columbite MgNb$_2$O$_6$, Pm on the Mg site (PmMg), in the growth that favours it most by r2SCAN with HSE06 band edges (remark: further charges may be stable) → formation energy (charge +1, Fermi level at VBM) -2.71 eV, formation energy (charge 0, Fermi level at VBM) 1.64 eV
orthorhombic Ba$_2$SrO$_3$ (Immm), (001) slab, outermost layer Ba, subsurface O, from the bulk band edges by r2SCAN → ionization potential (IP) 3.0 eV
NaAuS4O14 (P21/c), (10-1) surface, ending in half a plane of O over O, S, 2 O, half a plane of O, S, half a plane of O, O, O, NaAu, O, S, O, O, 2 O, half a plane of O and S by r2SCAN → surface energy 0.2 J/m²
triclinic ZnGa$_3$ON$_3$ (P1), C on the O site (CO), site 1a at 0.16 0.83 0.45 by HSE06 (remark: further charges may be stable) → acceptor ionization energy (−1/0) 0.71 eV, E$_c$ − ε(−1/0) 1.90 eV, ε(−2/−1) − E$_v$ 1.99 eV, E$_c$ − ε(−2/−1) 0.62 eV